Computed values

Formula & Symmetry & System & Theory & Average volume per atom [Å3/atom] \\
\hline
Rb2Ga2SiGe & P-6m2 & +3% isotropic strain within the (0001) plane & LDA & 29.4 \\